Simulation summary

| crystal | space group | case | method | surface energy per unit area [J/m2] |
|---|---|---|---|---|
| HfNbSi | P4/nmm | (111) surface | r2SCAN | 2.16 |